Computed values

r2SCAN-D4//ωB97X-D3(BJ) run on initial complex formed between NiCl2 and PH3 in the gas phase before protolytic cleavage to Ni(PH2)Cl and HCl, S = 1 (remark: not checked against measurements) finished: relative enthalpy ΔH at 298 K (isolated reactants taken as zero) = -91.2 kJ/mol
PW6B95-D3(BJ)//ωB97X-D3(BJ) run on intermediate of the gas-phase abstraction IrF6 + GeH3 → IrF5 + GeH3F, triplet, with both the old and the new bonds, off the path (remark: not checked against measurements; strong spin-orbit coupling is left out) finished: relative enthalpy ΔH at 298 K (isolated reactants taken as zero) = -348.6 kJ/mol
r2SCAN-D4//ωB97X-D3(BJ) run on initial complex formed between WBr5 and H2O2 in the gas phase before protolytic cleavage to W(OOH)Br4 and HBr, calculated as a doublet (remark: not checked against measurements; strong spin-orbit coupling is left out) finished: relative enthalpy ΔH at 298 K (isolated reactants taken as zero) = -58.7 kJ/mol
ωB97M-V//ωB97X-D3(BJ) run on product complex of the gas-phase ligand exchange MoO2I2 + Al(N(CH3)2)3 → MoO2(N(CH3)2)I + Al(N(CH3)2)2I, in the singlet electronic state (remark: not checked against measurements) finished: relative enthalpy ΔH at 298 K (isolated reactants taken as zero) = -219.6 kJ/mol
PW6B95-D3(BJ)//ωB97X-D3(BJ) run on intermediate of the gas-phase ligand exchange Ta((CH3)3CN)(N(CH3)2)3 + SiH2Cl2 → Ta((CH3)3CN)(N(CH3)2)2Cl + SiH2ClN(CH3)2, in the singlet state, with the new bonds and those yet to be cleaved (remark: not checked against measurements) finished: relative enthalpy ΔH at 298 K (isolated reactants taken as zero) = -44.3 kJ/mol
PW6B95-D3(BJ)//ωB97X-D3(BJ) run on pre-reaction complex of the gas-phase ligand exchange RhF6 + Zn(C2H5)2 → Rh(C2H5)F5 + Zn(C2H5)F, quartet electronic state (remark: not checked against measurements) finished: relative enthalpy ΔH at 298 K (isolated reactants taken as zero) = -402.9 kJ/mol
PBE0-D3(BJ)//ωB97X-D3(BJ) run on prereaction complex for gas-phase formation of PtH(CH3O)(CH3)2(CO) from Pt(CH3)2(CO) and CH3OH by oxidative addition (OA), in the singlet electronic state (remark: not checked against measurements) finished: relative enthalpy ΔH at 298 K (isolated reactants taken as zero) = -67.5 kJ/mol
ωB97M-V//ωB97X-D3(BJ) run on the product complex of the gas-phase protolysis Ta((CH3)3CN)(N(CH3)2)3 + HCOOH → Ta((CH3)3CN)(N(CH3)2)2(HCOO) + HN(CH3)2, singlet (remark: not checked against measurements) finished: relative enthalpy ΔH at 298 K (isolated reactants taken as zero) = -164.2 kJ/mol
r2SCAN-D4//ωB97X-D3(BJ) run on the reactant complex of the gas-phase abstraction Rh(EtCp)(CO)2 + CH3 → Rh(cyclo[C(CHCH3)CHCHCHCH])(CO)2 + CH4, doublet (remark: not checked against measurements) finished: relative enthalpy ΔH at 298 K (isolated reactants taken as zero) = -3.9 kJ/mol
PBE0-D3(BJ)//ωB97X-D3(BJ) run on prereaction complex for gas-phase formation of RhH(CH2CHCH2)(PH2)(CO)2 from Rh(CH2CHCH2)(CO)2 and PH3 by oxidative addition (OA), in the singlet electronic state (remark: not checked against measurements) finished: relative enthalpy ΔH at 298 K (isolated reactants taken as zero) = -46.5 kJ/mol
ωB97M-V//ωB97X-D3(BJ) run on pre-reaction complex of the gas-phase ligand exchange HfHCl3 + AlH3 → HfH2Cl2 + AlH2Cl, in the singlet electronic state (remark: not checked against measurements) finished: relative enthalpy ΔH at 298 K (isolated reactants taken as zero) = -146.9 kJ/mol
r2SCAN-D4//ωB97X-D3(BJ) run on the reactant complex of the gas-phase ligand exchange NiCl2 + SiH2Cl2 → NiHCl + SiHCl3, triplet (remark: not checked against measurements) finished: relative enthalpy ΔH at 298 K (isolated reactants taken as zero) = -38.4 kJ/mol